Crystal	Case	Functional	Electron affinity [eV]
cadmium(II) selenide	slab model of the (101̄0) surface, about 15 Å thick, with sulfur in place of the outermost selenium	HSE06	4.29